Compound, Space group, System, Method, Remark, Result, experiment
KMgAs, P63mc, "(11-20) surface, 8.9 Å film", PBEsol, -, ionization potential 2.69 eV, -
C40 CrSi2, P6222, "(0001) surface, 8.4 Å film", r²SCAN, doubtful, workfunction 4.18 eV, CrSi2 (P6222): work function = 3.78 eV
B1 SrO (001) surface, -, 13.0 Å film, PBE, -, ionization potential 3.60 eV, -
niobium sulfide (Nb2S5), #5, "(100) slab, 19.5 Å film", PBE, -, average nearest-neighbor distance 2.289 angstrom; film thickness t from the outermost nuclear positions 18.20 angstrom; shortest interatomic distance 2.167 angstrom, -
indium aluminum oxide (InAlO3), #160, "(11-20) slab, 6.6 Å film", PBE, -, γ_surf 1.13 J/m^2, -
beta-Ti3Au, -, "lithium-on-gold substitution (Li_Au), 1 in 8", r²SCAN, -, length of lattice vector a 5.093 angstrom; ⟨d⟩ from the doped site to its 12 NNs 2.874 angstrom; change in cell volume per atom 0.255 %, -
indium gallium sulfide (In3GaS4), #6, -, PBE+D3(BJ), doubtful, low-frequency dielectric constant 9.8, -
hafnium titanium oxide (HfTiO4), -, "(001)-oriented film, about 7 Å thick (on the ordered crystal's own axes), with Se for the outermost O", PBEsol, -, average nearest-neighbor distance 2.040 angstrom; vertical height h between the lowest and highest atoms 7.346 angstrom; substituent–host NN distance in the slab 2.484 angstrom, -
Pb3S2Te, #164, "chlorine-on-tellurium substitution (Cl_Te), 1 in 4", r²SCAN, -, length of lattice vector a 4.327 angstrom; unit cell dimension c 10.71 angstrom; ⟨d⟩ from the doped site to its 6 NNs 3.225 angstrom; change in cell volume per atom -0.821 %, -
Tl2VCS, P-6m2, "(11-20) surface, 6.8 Å film", LDA, doubtful, total magnetic moment per atom 0.13 μB/atom, -
hafnium zirconium carbide (HfZrC2), #123, "(110) slab, 4.7 Å film", PBEsol, doubtful: it includes the strain energy of another functional's geometry, γ_surf 1.98 J/m^2, -
K2ICl, #123, -, PBE+SOC, -, alloy formation enthalpy from the Fm-3m parent compounds KI and KCl 50.29 meV per atom, -
Ba3SrF4I4, -, sheet, PBEsol, -, mean 2D Young's modulus 40.36 N/m, -
thortveitite-type Mg2As2O7, #12, -, HSE06@PBE, -, calculated band gap Eg 5.32 eV, -
Ga3AlN3As, #156, -, PBE+D3(BJ), -, DOS within ~0.4 eV of EF 0.140 states/eV per atom, -
zirconium titanium nitride (ZrTi2N3), #71, "(001) slab, 18.6 Å film", PBEsol, -, DOS within ~0.2 eV of EF 0.426 states/eV per atom, -